Computed values

rutile GeO2 (No. 136) by DFT-HSE06 -> calculated least direct gap 3.82 eV, density 6.25 g/cm³ [lab value: band gap = 4.68 eV (rutile), density = 6.239 g/cm³ (tetragonal, 298 K)]
Nd3Pd3Bi4 (I-43d) by DFT-r2SCAN -> density 10.22 g/cm³, energy above competing phases 72 meV/atom, states at Fermi level 0.66 per eV per atom
tetragonal BeCO3 (No. 91) by DD-r²SCANH -> calculated band gap 10.98 eV
rhombohedral FeAl3O6 (iron aluminum oxide) (No. 146) by r²SCAN+U -> shear modulus 139 GPa, Young's modulus 351 GPa
kagome KV3Sb5, non-spin-polarized by DFT-r2SCAN -> volume 26.4 Å³ per atom
trigonal Cs2FeO4 (cesium iron oxide) (No. 164) by r²SCAN+rVV10 -> volume 21.0 Å³ per atom
cubic YAlF6 (yttrium aluminum fluoride) (No. 225) by DFT-r2SCAN -> density 3.04 g/cm³, energy above competing phases 42 meV/atom, cohesive energy 5.74 eV/atom
tetragonal Na2Mn2MoN4 (sodium manganese molybdenum nitride) (No. 121) by DFT-r2SCAN -> largest altermagnetic splitting 0.75 eV, mean altermagnetic splitting 0.289 eV, lead of the best altermagnetic order over the best other 0.9 meV per magnetic atom
orthorhombic TlCuHfS3 (thallium copper hafnium sulfide) (No. 63) by r²SCAN+rVV10 -> shear modulus 32 GPa, Young's modulus 79 GPa
rhombohedral Cs4BeAs2 (cesium beryllium arsenide) (No. 166) by DFT-PBE -> volume 44.4 Å³ per atom
cubic Lu3HgN (lutetium mercury nitride) (No. 221) by DFT-r2SCAN -> net moment 0.00 μB per atom
orthorhombic NaAuO2 (sodium gold oxide) (No. 63) by DFT-r2SCAN -> volume 14.7 Å³ per atom